First-principles data

DD-r2SCAN predicts that C on O's site next to interstitial Cu in alpha-quartz SiO2 (space group P3221) (net spin 0 μB at charge +3 and 1 μB at charge +2, in a metastable form at charge +2) (remark: the same atoms are lower as another defect; the pair isn't bound at some charges; an unsure charge correction) has a transition level above valence band (+3/+2) of 2.72 eV and a transition level below conduction band (+3/+2) of 7.86 eV.
r2SCAN+rVV10 with HSE06 band edges predicts that the point defect Fe_i in cubic AlAs4In3 (space group P-43m) (alloy with an ordered atomic arrangement) (remark: a lower state may be missing; spin-orbit coupling matters here, and is left out; less sure for a partly filled d or f shell) has a transition level above valence band (+2/+1) of 0.56 eV and a transition level below conduction band (+2/+1) of 0.48 eV.
HSE06 predicts that Be on Mo's site in 2H-MoTe2 (space group P63/mmc) has a transition level above valence band (-1/-2) of 0.89 eV and a transition level below conduction band (-1/-2) of 0.32 eV.
DD-RSH-CAM predicts that the point defect Si_S in stibnite S3Sb2 (at the 4c position, 3 × Sb at ⟨d⟩ = 2.75 Å) has a transition level above valence band (+4/0) of 1.22 eV, a transition level below conduction band (+4/0) of 0.59 eV, a transition level above valence band (0/-2) of 1.29 eV and a transition level below conduction band (0/-2) of 0.52 eV.
r²SCAN gives the Va_C-O_C complex in cubic diamond (C) (total magnetization (μB): 1 for q = +1, 2 for q = 0) (remark: may be a broken-symmetry spin state; this method missed its lab check) a transition level above valence band (+1/0) of 1.29 eV and a transition level below conduction band (+1/0) of 3.07 eV.
HSE06 gives the point defect Cu_Ge in triclinic Ge4S3Se (space group P-1) (ordered alloy, host site 2i (neighbors: 2 × S, 1 × Se, ⟨d⟩ = 2.48 Å)) (remark: less sure for a partly filled d or f shell; a charge may not be stable; this method missed its lab check) a transition level above valence band (-1/-3) of 1.63 eV and a transition level below conduction band (-1/-3) of 0.01 eV.
HSE06 predicts that the point defect O_Sb in cubic Al8As7Sb (space group F-43m) (alloy with an ordered atomic arrangement) (remark: a charge may not be stable; this method missed its lab check) has a transition level above valence band (+1/0) of 1.13 eV, a transition level below conduction band (+1/0) of 0.53 eV, a transition level above valence band (0/-1) of 1.26 eV and a transition level below conduction band (0/-1) of 0.41 eV.
G0W0@r2SCAN + r2SCAN relaxation energies predicts that Rh on Al's site in YAl3N4 (space group Cm) (an ordered alloy, on the 2a site with 4 N neighbours at a mean 1.95 Å) (remark: less sure for a partly filled d or f shell; the host's gap may be too narrow; not converged with the cell's size; not checked against measurements) has a transition level above valence band (+2/+1) of 0.70 eV.
r2SCAN+rVV10 with HSE06 band edges predicts that the point defect Au_Zn in tetragonal MgSe2Zn (space group P-4m2) (alloy with an ordered atomic arrangement) (remark: spin-orbit coupling matters here, and is left out; less sure for a partly filled d or f shell; the host's gap may be too narrow; this method missed its lab check) has a transition level above valence band (+1/0) of 0.43 eV, a transition level below conduction band (+1/0) of 2.51 eV, a transition level above valence band (0/-1) of 1.12 eV and a transition level below conduction band (0/-1) of 1.82 eV.
HSE06 gives the point defect Ni_i in cubic O3Sc2 (space group Ia-3) (remark: a lower state may be missing; less sure for a partly filled d or f shell; the host's gap may be too narrow; this method missed its lab check) a transition level above valence band (+2/+1) of 3.24 eV, a transition level below conduction band (+2/+1) of 2.48 eV, a transition level above valence band (+1/0) of 4.30 eV and a transition level below conduction band (+1/0) of 1.41 eV.
r²SCAN predicts that the C_As-As_Ga complex in ZB AsGa (charge-state-specific ground-state geometry) has a transition level above valence band (0/-1) of 0.75 eV, a pressure coefficient of the transition level's height above the valence band (0/-1) of 25 meV/GPa and a pressure coefficient of the transition level's depth below the conduction band (0/-1) of 86 meV/GPa.
HSE06 gives the point defect Nb_Si in tetragonal HfO4Si (space group I4_1/amd) (remark: less sure for a partly filled d or f shell; the host's gap may be too narrow; this method missed its lab check) a transition level above valence band (+1/0) of 4.82 eV, a transition level below conduction band (+1/0) of 2.43 eV, a transition level above valence band (0/-1) of 5.79 eV, a transition level below conduction band (0/-1) of 1.45 eV, a transition level above valence band (-1/-4) of 6.49 eV and a transition level below conduction band (-1/-4) of 0.76 eV.